Simulation summary

| Crystal | Space group | Functional | Volume per atom [A^3/atom] |
|---|---|---|---|
| CdSe3TeZn3 | Ima2, no. 46 | PET-MAD-S 1.6+D3(BJ) (machine-learned potential) | 25 |